{"compound": "AgCuTiS3", "space_group": "P21/m", "method": "r²SCAN", "shortest Cu–S bond length [Å]": 2.24, "shortest Ti–S bond length [Å]": 2.37, "shortest Ag–S bond length [Å]": 2.70}
{"compound": "K2AcPuTe4", "space_group": "P2/m", "method": "r2SCAN+rVV10", "magnitude of the Pu spin magnetic moment with spin-orbit coupling [μ_B]": 4.81}
{"compound": "InCo2Nb2Sb", "space_group": "I-42d", "method": "r²SCAN", "volume [Å³/atom]": 17}
{"compound": "CaCrRhP2", "space_group": "I-4m2", "method": "r²SCAN", "mean Bader basin volume V_Bader of Ca [Å3]": 12.5, "mean Bader basin volume V_Bader of Cr [Å3]": 11.4, "mean Bader basin volume V_Bader of Rh [Å3]": 18.1, "mean Bader basin volume V_Bader of P [Å3]": 18.7}